crystal, system, theory, remark, conduction band minimum below the vacuum level [eV]
InBr3 (indium(III) bromide), sheet, PBEsol, -, 4.25
ScGeBiTe4, "sheet, in-plane strain: +1.5%, biaxial", LDA, doubtful, 5.20
ordered Sn0.5Ge0.5Bi2Se4, "sheet, in-plane strain: +1%, biaxial", r²SCAN+rVV10, doubtful, 5.81
ZrSnS2Se2, sheet, r2SCAN, doubtful, 6.25
ordered MoSSe0.5Te0.5, sheet, r2SCAN, doubtful, 4.44
Sn3S4Se2, sheet, PBEsol, -, 5.21
Sn2S3Se, sheet, PBEsol, -, 5.27
CrOCl (chromium(III) oxychloride), "sheet, uniaxially strained in-plane by -0.5%, normal to a shortest lattice vector", LAK, -, 4.85
ordered W0.5Mo0.5S1.5Se0.5, "sheet, uniaxially strained in-plane by +2%, normal to a shortest lattice vector", revTPSS, doubtful, 4.34
CdF2 (cadmium(II) fluoride), sheet, r2SCAN, -, 4.57
PbFI, sheet, HSE06, -, 3.98
Hf3TiS8, "sheet, -3% biaxial strain in its plane", HSE06, -, 5.33
TiSn3Se8, "sheet, uniaxially strained in-plane by +1.5%, normal to a shortest lattice vector", r2SCAN, -, 5.94
ordered W0.5Mo0.5O3, "sheet, in-plane strain: -0.8%, biaxial", LDA, doubtful, 7.07
InGa2TeSe2, "sheet, uniaxially strained in-plane by +3%, normal to a shortest lattice vector", r2SCAN, doubtful, 4.02
ordered GeSe0.5Te0.5, "sheet, in-plane strain: +1.5%, biaxial", HSE06, -, 3.37